{"formula": "CsCuCdS2", "sg": "Cmme", "xc": "HSE", "computed band gap [eV]": 3.11}
{"formula": "Ga2Al2N3As", "sg": "P3m1", "case": "+1% biaxial strain in the (0001) plane", "xc": "LDA", "computed band gap [eV]": 0.00}